r²SCAN predicts that the Sr-Rh-Ga compound SrRhGa3 (P63/mmc) has an unscreened plasma frequency of 4.57 eV, a Fermi velocity vF (rms) of 5.30 ×10⁵ m/s, an electrical resistivity times electron MFP of 13.3 ×10⁻¹⁶ Ω m², a minimum plasma energy ħω_p of 3.79 eV, a maximum plasma frequency of 4.91 eV and an electrical resistivity times electron mean free path (ρ·λ) for transport along the best axis of 11.7 ×10⁻¹⁶ Ω m².
r²SCAN gives Y2Sc5 (C2/m) a modulus of rigidity of 27.0 GPa, an E-modulus of 68.2 GPa, a negative ratio of transverse to axial strain of 0.26, a density ρ of 3.45 g/cc, a bulk modulus −V(∂P/∂V) of 47.9 GPa and a universal elastic anisotropy (AU) of 1.3.
r²SCAN predicts that the lanthanum cobalt germanide La2Co3Ge5 (Ibam) has a magnetic moment of 0.0 μ_B/atom.
r²SCAN gives the rubidium hafnium hydride Rb2HfH6 (Ama2) a conduction-band effective mass of 1.20 m0.
r²SCAN predicts that the potassium cobalt uranium nitride KCoUN3 (P21/m) has an abs(m_spin) on Co (SOC) of 1.59 μ_B.
r²SCAN gives KRh2As2 (I4/mmm) a main component Vzz of the EFG tensor at K of -1.26 ×10²¹ V/m², an electric field gradient asymmetry η at the potassium nucleus of 0.00, an unsigned quadrupole coupling constant (QCC) of K of 1.84 MHz, a highest K NQR frequency of 0.922 MHz, a main component Vzz of the EFG tensor at Rh of 2.03 ×10²¹ V/m² and an electric field gradient asymmetry η at the rhodium nucleus of 0.00.
r²SCAN gives the Zr-Bi compound Zr5Bi (P-62m) a main component Vzz of the EFG tensor at Bi of -22.3 ×10²¹ V/m², an electric field gradient asymmetry η at the bismuth nucleus of 0.00, an unsigned quadrupole coupling constant (QCC) of Bi of 228 MHz and a highest Bi NQR frequency of 38.0 MHz.
r²SCAN gives the lanthanum magnesium palladium phosphide LaMgPd5P2 (P4/mmm) an unscreened Drude plasma frequency ħω_p of 3.49 eV, a minimum principal-axis bare plasma energy ħω_p,min of 2.93 eV, a lowest plasmon frequency of 13.18 eV, a quasi-static Q_LSPR (−ε1/ε2) at 633 nm of 0.44, a total solar absorptance of an opaque surface of 41 % and a VLT (10 nm film) of 26 %.
r²SCAN gives the potassium yttrium iridium oxide K3YIr2O9 (P63/mmc) a cohesive energy with SOC of 4.71 eV/atom.
r²SCAN gives the calcium molybdenum nitride CaMoN2 (P63/mmc) an unsigned quadrupole coupling constant (QCC) of Mo of 2.67 MHz, a highest Mo NQR frequency of 0.801 MHz, a main component Vzz of the EFG tensor at N of -2.43 ×10²¹ V/m², an electric field gradient asymmetry η at the nitrogen nucleus of 0.00, an unsigned quadrupole coupling constant (QCC) of N of 1.20 MHz and a highest N NQR frequency of 0.899 MHz.
r2SCAN+rVV10 gives TlHgO (C2/m) a conduction-band effective mass of 0.23 m0.
r²SCAN gives the Sc-Hf-Ni compound ScHf3Ni4 (Pm) an absorption cross section per unit volume of a small sphere in water from 400 to 700 nm of 15 μm²/μm³ and an absorption cross section per unit volume of a small sphere in water from 700 to 1350 nm of 5.6 μm²/μm³.
r2SCAN+rVV10 predicts that the sodium radium bromide Na4RaBr6 (Cmcm) has a Na–Br nearest-neighbor distance of 2.86 Å and a Ra–Br nearest-neighbor distance of 3.28 Å.
r²SCAN gives the lithium silver bismuth fluoride Li2AgBiF6 (R3) an atomic volume of 12 A^3/atom.
r²SCAN predicts that the calcium iridium germanide CaIr4Ge6 (I-42m) has an ε2^inter(0.5 eV) of 29, an ε2^inter(0.75 eV) of 9.8, an ε2^inter(1 eV) of 5.6, an ε2^inter(1.25 eV) of 8.7, an ε2^inter(1.5 eV) of 6.8 and an ε2^inter(2 eV) of 9.2.
r²SCAN gives the potassium lanthanum oxide K5LaO4 (Immm) an energy above the convex hull of 64 meV per atom, an E_coh per atom of 3.74 eV/atom and a density ρ of 3.14 g/cc.
r²SCAN gives the Ba-Sr-Mg compound Ba2Sr3Mg3 (Immm) a Sr–Mg nearest-neighbor distance of 3.60 Å and a Ba–Mg nearest-neighbor distance of 3.71 Å.
r2SCAN+U gives the zinc nickel oxide ZnNi2O4 (I41/amd) a modulus of rigidity of 69.3 GPa, an E-modulus of 184 GPa, a negative ratio of transverse to axial strain of 0.33, a density ρ of 5.93 g/cc, a bulk modulus −V(∂P/∂V) of 182 GPa and a universal elastic anisotropy (AU) of 0.74.
r2SCAN+rVV10 predicts that rock-salt EuS (Fm-3m) has an average Eu Bader charge of 1.47 e and an average S Bader charge of -1.47 e.
r²SCAN predicts that the zinc nickel selenide ZnNi2Se3 (P-3m1) has a bulk resistivity times mean free path along the axis where the product is largest of 51.6 ×10⁻¹⁶ Ω m².
r²SCAN predicts that the Ba-In-Sn compound Ba2In2Sn3 (C2/m) has an average Bader volume of Ba of 29.7 Å^3, an average Bader volume of In of 31.4 Å^3 and an average Bader volume of Sn of 35.2 Å^3.
r²SCAN gives the Mn-Fe-Ru compound Mn2FeRu (P4mm) a Fe–Ru nearest-neighbor distance of 2.54 Å, a Mn–Fe nearest-neighbor distance of 2.59 Å and a NN Mn–Mn separation of 2.60 Å.
r²SCAN predicts that the lanthanum rhodium tin arsenide La2Rh4Sn3As (P-4m2) has a C11 of 172 GPa, a C12 of 87.4 GPa, a C13 of 105 GPa, a C33 of 163 GPa, a C44 of 38.6 GPa and a C66 of 30.8 GPa.
r²SCAN predicts that the thallium europium osmium oxide TlEuOs2O8 (C2/c) has a n(Tl 6s) per atom summed over filled states of 1.8, an occupied Tl 6s band center relative to the Fermi level of -3.82 eV, a n(Tl 6p) per atom summed over filled states of 0.5, an occupied Tl 6p band center relative to the Fermi level of -3.96 eV, a n(Eu 5d) per atom summed over filled states of 1.0 and an occupied Eu 5d band center relative to the Fermi level of -5.12 eV.